Simulation summary

HSE06-D3(BJ)//r²SCAN+rVV10 predicts that the reaction Zn(PMe3)2* + 2 Cl* → Zn vacancy + ZnCl2(PMe3)2(g) at a top Zn atom (originally bonded to 4 Cl) on δ-phase ZnCl2(100) (A = 1.82 nm² per surface cell) (remark: not checked against measurements; a state may be metastable) has a desorption energy of the etch product of 2.39 eV.